DFT results

RS-DDH gives an oxygen substitutional on fluorine in AuAgF6 (P312) (1 in 18) a theoretical widest gap near the Fermi level of 2.604 eV, a theoretical gap between filled and empty levels of 2.604 eV, a net spin moment of the cell of 1 μB and a largest spin moment on one atom of 0.620 μB.